Task: estimate the HSE06 result for neutral antisite indium on the aluminum sublattice (site 2 of 5) in Al₅In₂AsSb₆ (Imm2, orthorhombic) (relative to the pure elements, supercell of 28 atoms).
Answer: defect formation energy 0.19 eV

Task: estimate the PBEsol result for a substitutional cesium impurity at the rubidium site (next to 4 Au and 2 Br) in AuRb₃Br₂ (I4/mmm, tetragonal) (1 out of 15).
Answer: substitutional energy -0.11 eV

Q: What does PBEsol give for Ni₂CoB (P1, triclinic)?
A: The mean atomic volume is 9.0 Å³/atom.

Task: estimate the OFR2 result for a neutral He interstitial in Ti2VB2 (P4/mbm) (30-atom cell).
Answer: N(E) within ~0.4 eV of E_F 0.789 states/eV per atom

Q: What does HSE06 give for Al substituting for In (site 6 of 6) in ZnIn6GeN8 (Pm) (1 in 12)?
A: The substitutional energy is -2.87 eV.

Task: estimate the HSE06 result for a substitutional germanium impurity at the gallium site in Ga₃Sc₁₀As₃ (P-62m, hexagonal) (1 out of 6).
Answer: N(E) within ~0.4 eV of E_F 0.434 states/eV per atom

Q: What does r²SCAN+rVV10 give for Bi₂AgNi(11-20) surface (P-3m1, trigonal) (12.9 Å thin film)?
A: The vacuum work function is 4.43 eV.

Q: What does r²SCAN+rVV10 give for a neutral missing bismuth atom in Bi₂CaO₆ (P4₂/mnm, tetragonal) (supercell size: 36 atoms)?
A: The net spin magnetic moment per cell is 5 Bohr magnetons and the maximum spin magnetic moment on a single atom is 0.878 Bohr magnetons.